Simulation summary

compound; space group; method; remark; formation energy referenced to the Pm-3m phases of Ca3InO and Mg3InO [meV/atom]
tetragonal CaInMg2O; P4/mmm; r2SCAN; doubtful: the cell and its end members may not have kept one structure; 20.75